NiMo2O6 in C2/m, monoclinic by r²SCAN+U => shear modulus 77 GPa, Young's modulus 199 GPa
Mg2Be2ON2 in R-3m by r²SCAN+rVV10 => shear modulus 167 GPa, Young's modulus 388 GPa
TiCoRhIn in F-43m, cubic by DFT-r2SCAN => shear modulus 72 GPa, Young's modulus 190 GPa
HgNi2O3 in R-3m, rhombohedral by r²SCAN+U => shear modulus 30 GPa, Young's modulus 84 GPa
BaNiSi2O6 in I4/mmm, tetragonal by DFT-PBEsol => shear modulus 33.5 GPa, Young's modulus 89 GPa
chalcopyrite CuBSe2 by DFT-r2SCAN => shear modulus 54 GPa, Young's modulus 137 GPa
Fe8Ti3O16 in I-42d by r²SCAN+U => shear modulus 56 GPa, Young's modulus 147 GPa
NaCl-type ThN by DFT (LDA) => shear modulus 93 GPa, Young's modulus 241 GPa
MoF5 in C2/m, monoclinic by r²SCAN+U+rVV10 => shear modulus 24 GPa, Young's modulus 58 GPa
ScTiVN3 in Imm2, orthorhombic by DFT-r2SCAN => shear modulus 183 GPa, Young's modulus 441 GPa
CuMgCdInSe4 in I-4 by r²SCAN+rVV10 => shear modulus 19 GPa, Young's modulus 51 GPa
LiBa3RuNb4O15 in P-1, triclinic by DFT-r2SCAN => shear modulus 69 GPa, Young's modulus 172 GPa